Simulation summary

Mo(PhEt)2 adsorbed on Mo(321) precovered with 7.8 H per nm², 1.67 nm² cell, PhEt: ethylbenzene; rev-vdW-DF2 (remark: an adsorbate's ring lies on the surface, and has nearly left its metal); shortest Mo_ads–Mo_surf distance 2.59 Å; minimum bond length from adsorbed-species carbon to surface molybdenum 2.20 Å; r_max(C–C), adsorbate-internal bonds 1.54 Å; maximum Mo–C bond distance in the adsorbate 2.65 Å